Q: What does transition-state theory on HSE06-D3(BJ)//r2SCAN+rVV10 give for the reaction O-H* + MoCl5 → O-MoCl4* + HCl at a full inhibitor layer of (dimethylamino)trimethylsilane (bound by SiMe3(NMe2) + H* → SiC3H9* + C2H7N; 2.5 per nm²), less one molecule per cell, on amorphous HfO2 with 6.7 OH per nm² (1.19 nm² cell, gas at 10 Pa) (remark: not checked against measurements; from a constrained structure, not a true saddle; one patch of a glass that a learned potential made; the true top may be higher; with estimated vibrations)?
A: The log10 of the net rate per site in s⁻¹ at 250 °C, ignoring competing reactions is -7.9, the log10 of the net rate per site in s⁻¹ at 400 °C, ignoring competing reactions is -3.2 and the log10 of the net rate per site in s⁻¹ at 550 °C, ignoring competing reactions is -0.3.

Task: estimate the DFT-PBEsol result for layered hexagonal AlN doped with 8.33 cat% In, held flat (epitaxially strained to the (0001) plane of the wurtzite phase at -3% biaxial strain, single Al<sub>44</sub>In<sub>4</sub>N<sub>48</sub> SQS) (remark: not checked against measurements).
Answer: relative energy with respect to the wurtzite film 694.5 meV per formula unit

Task: estimate the PBE0-D3(BJ)/SMD//B3LYP-D4 result for Si–O bond cleavage in Si(OSiH<sub>3</sub>)<sub>2</sub>F-OSiH<sub>3</sub> (a cluster model of SiO<sub>2</sub>) by aqueous F⁻ in the presence of NH<sub>4</sub>⁺ (extra explicit H2O: 3, etchant: 1 mol/L, preassociated, mechanism: associative) (remark: this method missed its lab check; the change with temperature is unreliable).
Answer: log10 of the Eyring rate constant per bond (s⁻¹) at 80 °C and 1 M preassociated etchant -0.5

Q: What does DFT-r2SCAN give for an In atom (neighbours O at 2.06, 2.09, 2.18, 2.20 and 2.23 Å; nearest metal Zn at 2.95 Å; 6.76 Å from the defect) at an O vacancy holding one H (charge 0; as H on metal; the missing O was bonded to 1 In, 1 Ga and 1 Zn; nearest metals In at 1.7 Å, Zn at 2.2 Å, Zn at 3.2 Å, In at 3.4 Å and Ga at 3.4 Å) in amorphous InGaZnO4 of low density (4.75 g/cm³) (remark: a learned potential made the glass; this form is never the stable one in HSE06)?
A: The local s spin magnetization inside the PAW sphere is 0.001 electrons, the p-orbital spin population in the atom's PAW sphere is 0.000 electrons and the net spin of d character in the atom's projector augmented-wave sphere is 0.000 electrons.

Q: What does r2SCAN+rVV10//rev-vdW-DF2 give for Ru(C2H5)Cp(CO) adsorbed on Ru(10-15) (remark: the same calculation in rev-vdW-DF2 missed its lab check)?
A: The formation energy ΔE<sub>f</sub> with respect to solid ruthenium and gaseous CH<sub>4</sub>, H<sub>2</sub>O and H<sub>2</sub> is 5.97 eV.

Task: estimate the HSE06-D3(BJ)//r2SCAN+rVV10 result for the reaction O-H* + MoOCl4 → O-MoOCl3* + HCl at a full inhibitor layer of acetic acid (bound by AcOH + OH* → C2H3O2* + H2O; 5.4 per nm²), less one molecule per cell, on amorphous Al<sub>2</sub>O<sub>3</sub> film surface with an areal OH density of 7.2/nm² (cell footprint 1.11 nm²) (remark: not checked against measurements; a surface atom is drawn up, over an unknown barrier; one patch of a glass that a learned potential made; the reference layer relaxed to a lower form; the slab has a lower form).
Answer: reaction energy with the products still adsorbed, referenced to the separated reactants 0.36 eV and overall reaction energy, separated reactants to separated products 0.48 eV

Task: estimate the r2SCAN+rVV10 result for the reaction [C3H8N]* + HfCl4 → Cl* + [C3H8N]HfCl3* at a full inhibitor layer of trimethylamine (bound by NMe3 → C3H8N* + ½ H2; 3.4 per nm²) on bare W(110) (1.48 nm² cell) (remark: not checked against measurements; a product has no bond to the surface, and might desorb).
Answer: reaction energy with the products still adsorbed, referenced to the separated reactants -0.62 eV

Task: estimate the harmonic transition-state theory on rev-vdW-DF2 result for the AlBrI* → AlI* + Br* step on the Al-terminated γ-TiAl(110) slab (remark: this method missed its lab check on barriers).
Answer: 200 °C forward rate constant, log10(k/s⁻¹) 9.3, 300 °C forward rate constant, log10(k/s⁻¹) 9.8, 400 °C forward rate constant, log10(k/s⁻¹) 10.2 and base-10 logarithm of the per-site reverse rate constant in s⁻¹ at 300 °C and unit coverages 11.5

Task: estimate the DFT-r2SCAN result for an interstitial B atom in rock-salt MgO (remark: the spin is unsure; a lower state may be missing).
Answer: unpaired-electron count n<sub>unp</sub> at a net charge of +3 0.0, unpaired-electron count n<sub>unp</sub> at a net charge of 0 1, unpaired-electron count n<sub>unp</sub> at a net charge of -1 2, m<sub>loc</sub>(B), q = 0, PAW-sphere projection 0.30 μ_B and m<sub>loc</sub>(B), q = -1, PAW-sphere projection 0.56 μ_B

Task: estimate the harmonic transition-state theory on optB88-vdW//rev-vdW-DF2 result for surface decomposition of N(CH<sub>3</sub>)<sub>2</sub>* to CH<sub>3</sub>NCH<sub>2</sub>* + H* on the Si termination of NbSi<sub>2</sub>(10-12) (remark: the same calculation in rev-vdW-DF2 missed its lab check on barriers).
Answer: 200 °C forward rate constant, log10(k/s⁻¹) -1.0, 300 °C forward rate constant, log10(k/s⁻¹) 1.4, 400 °C forward rate constant, log10(k/s⁻¹) 3.1 and base-10 logarithm of the per-site reverse rate constant in s⁻¹ at 300 °C and unit coverages 3.1

Task: estimate the DFT-r2SCAN result for Sb substituting for N in wurtzite AlN (ground-state structure at each charge state q) (remark: not checked against measurements).
Answer: relaxation volume ΔV<sub>rel</sub> of the 0 charge state 24.4 Å³, dE_f/dε for biaxial strain in the (001) plane, tension positive, q = 0 -501 meV/% and ∂E<sub>form</sub>/∂ε for [100] uniaxial loading with free lateral relaxation, tensile strain positive, charge 0 -179 meV/%

Q: What does r2SCAN molecular dynamics give for one impact of a neutral 6.8 eV Xe atom on clean (111) surface of platinum (incidence angle 45° from the surface normal, impact parameters 1.09 and 1.00 Å to two top-layer Pt atoms, slab at 0 K, depth measured from the topmost host atom, positive inward) (remark: one trajectory, not a mean)?
A: The projectile depth at 1.3 fs is -4.34 Å, the projectile depth at 24 fs is -3.83 Å, the projectile depth at 44.4 fs is -3.37 Å, the projectile depth at 64.9 fs is -2.91 Å, the projectile depth at 85.7 fs is -2.46 Å and the projectile depth at 107.9 fs is -2.05 Å.

Task: estimate the r2SCAN+rVV10 result for the removal of one surface atom as SiH3(g) on silicon (100) surface, initially bare with p(2×2) buckled dimers, with 13.5 × 10¹⁴ H atoms/cm² adsorbed (simulation cell with a 1.18 nm² cross-section parallel to the surface) (remark: not checked against measurements; a rebuilt layer, which a real surface needn't reach; an upper bound).
Answer: E<sub>rem</sub>, lowest value among the sites found, any ligands sourced from the surface 3.06 eV

Task: estimate the PBEsol + Boltzmann transport with a constant mean free path result for OsSi<sub>2</sub> [C2/m] (relaxed using the r2SCAN functional, b the shortest axis and a the longest) (remark: the same calculation in r2SCAN missed its lab check; it has a gap, or nearly one, in some functional, so may be no metal; so anisotropic that a polycrystal's value can lie far from the mean).
Answer: Hall carrier concentration n<sub>H</sub> at 295 K (from the magnitude of the mean R<sub>H</sub>) 1.60 ×10²² cm⁻³ and Hall mobility per nm of mean free path at 295 K 0.572 cm² V⁻¹ s⁻¹

Task: estimate the scalar-relativistic r2SCAN result for a two-atom system of uncharged F and Ni in free space (different orbitals for different spins, lowest state found).
Answer: 2M_S at R = 0.9 Å 1, 2M_S at R = 1 Å 1, 2M_S at R = 1.1 Å 1, 2M_S at R = 1.2 Å 1, 2M_S at R = 1.3 Å 1 and 2M_S at R = 1.4 Å 1

Q: What does HSE06 + one-dimensional multiphonon theory give for a nitrogen–gallium divacancy in wurtzite GaN [P6<sub>3</sub>mc] (μ<sub>tot</sub>(q = +2) = 2 μB, μ<sub>tot</sub>(q = +1) = 1 μB) (remark: the carrier changes its orbital on the way; such values missed their lab check badly, and real capture can be far faster)?
A: The direct MPE hole capture cross section at 300 K (initial charge +1) is 2.9e-18 cm², the direct MPE hole capture cross section at 150 K (initial charge +1) is 3.9e-19 cm², the direct MPE hole capture cross section at 450 K (initial charge +1) is 8.7e-18 cm², the direct multiphonon hole capture coefficient at 300 K for the defect in charge state +1 is 2.9e-11 cm³/s and the apparent activation energy E<sub>σ</sub> for hole capture at charge +1, from the cross-section near 300 K is 0.07 eV.